Calculated properties

## gallium(III) nitride, V_Ga–Sc_Ga center, charge state -2, total spin 1/2, approximate point group C1
PBEsol on HSE06 geometries results
net spin on all the Ga atoms: 0.01 electrons
net spin on all the N atoms: 0.99 electrons
net spin on all the Sc atoms: 0.00 electrons

## gallium(III) phosphide, Sn_P defect, charge state 0, total spin 1/2, approximate point group C1
PBEsol on HSE06 geometries results
net spin on all the Ga atoms: 0.30 electrons
net spin on all the P atoms: 0.49 electrons
net spin on all the Sn atoms: 0.21 electrons

## beta-gallium(III) oxide, Zn_Ga–Si_Ga center, S = 1/2 center of charge +1 and roughly C1 symmetry, on one Ga site coordinated by 4 O at 1.84 Å on average and another by 4 O at 1.84 Å on average
DD-PBE0 on HSE06 geometries results
net spin on all the Ga atoms: -0.02 electrons
net spin on all the O atoms: 1.02 electrons
net spin on all the Si atoms: 0.00 electrons
net spin on all the Zn atoms: 0.00 electrons